Y4SeS4 (space group P-1) / DFT-PBEsol / volume: 23 Å³ per atom
NiAu₄Zn₃ (space group No. 123), (110) surface, film 11.1 angstroms in thickness / DFT-PBEsol / density of states within about 0.2 eV of the Fermi level: 0.392 states/eV per atom
IrPd₇ (space group No. 225), Co_Ir, substituted fraction x = 1/4 / MS1 (remark: doubtful: it includes the strain energy of another functional's geometry) / substitution energy: -0.6 eV
Mg₂InAl₃O₈ (space group No. 12), v_Al× (6-fold site), 28 atoms per supercell / DFT (r2SCAN) / net spin moment of the cell: 3 μB / largest spin moment on one atom: 0.584 μB
InGaSSe (space group No. 31) / DFT (LDA) / calculated band gap: 0.8 eV
Ba₂LaRuS₂O₄ (space group No. 139) / SevenNet-l3i5 (machine-learned potential) (remark: not the ground state) / volume: 20 Å³ per atom
CaMg₈Y₃ (space group No. 156), Ti_Y (next to 3 Ca, 12 Mg and 1 Y), substituted fraction x = 1/9 / hybrid DFT (HSE06) (remark: doubtful) / net spin moment of the cell: 2.82 μB
Mo3Zn2N (space group P4132), (001) surface, 6.7 Å film / vdW-DF-C09 / work function: 4.0 eV
NpNi₂Ge₂ (space group No. 139), (100) surface, film 6.0 angstroms in thickness / DFT-PBEsol (remark: not the ground state; doubtful) / magnetic moment: 0.8 μB per atom
stannite-type copper zinc germanium sulfide, W_Ge, substituted fraction x = 1/4 / DFT (LDA) (remark: doubtful: the moment doesn't fit the electron count, so bands are partly filled on this k-mesh) / net spin moment of the cell: 0.809 μB / largest spin moment on one atom: 0.549 μB
Au2AgZn (space group R-3m), (11-20) surface, 8.6 Å film / DFT (LDA) / calculated band gap: 0.0 eV
SrPdP (space group P-6m2) / hybrid DFT (HSE06) / calculated band gap: 0.0 eV